At the r2SCAN with HSE06 band edges level, O_N in TiMg3SrN4 (space group No. 88) (site 16f at 0.08 0.08 0.94) (remark: further charges may be stable) shows an emission width at 300 K (hole capture at charge 0) of 0.59 eV.
At the r²SCAN level, a Hf5S8(11-1) slab (space group No. 12) (terminated by 2 S over 2 Hf) shows a tensile surface stress averaged over directions of 0.5 N/m.